Calculated properties

* dehydrated a-SiO2 (1.4 free OH nm⁻², strained and exposed Si), GeH4 adsorbed, A = 1.45 nm², P = 10 Pa: transition-state theory on optB88-vdW//r2SCAN+rVV10 (remark: not checked against measurements; one patch of a glass that a learned potential made; the slab has a lower form) log10(θ) at adsorption-desorption equilibrium for the intact molecule, 250 °C, reactions ignored -6.7